| crystal | space group | method | mean electron effective mass [m_e] |
|---|---|---|---|
| Ag3TeS3Br | R3m, No. 160 | r2SCAN+rVV10 | 0.29 |
| PbCdO3 | R-3, No. 148 | DFT-r2SCAN | 0.13 |
| U2H2Br3Cl | P3m1, No. 156 | r2SCAN+rVV10 | 4.70 |
| Rb2Mg(H2P2O7)2·2H2O | P-1, No. 2 | DFT-r2SCAN | 0.52 |
| SrAl2O(BO3)2 | R-3c | DFT-r2SCAN | 0.55 |
| Pb2IrF8 | C2/m, No. 12 | DFT-r2SCAN | 22.00 |
| CuMg2TeO6 | P1, No. 1 | DFT-r2SCAN | 16.00 |
| Zn3(PO4)2·8H2O | C2/m, No. 12 | r2SCAN+rVV10 | 0.45 |
| C17H15BrOS | P2_1, No. 4 | r2SCAN+rVV10 | 12.00 |
| Fr5BrF4 | C2/m, No. 12 | r2SCAN+rVV10 | 0.34 |
| Tl2GeS3 | P-1, No. 2 | r2SCAN+rVV10 | 0.51 |
| Cs3Mg2HgCl9 | P-3m1, No. 164 | r2SCAN+rVV10 | 0.41 |
| K3Al2Bi3 | Cmcm, No. 63 | r2SCAN+rVV10 | 0.48 |
| Cd4ZnTe5 | R3m, No. 160 | r2SCAN+rVV10 | 0.11 |
| Rb2Ag2ZrSe4 | C222, No. 21 | r2SCAN+rVV10 | 0.42 |
| Nd3NbO7 | Pnma, No. 62 | DFT-r2SCAN | 2.70 |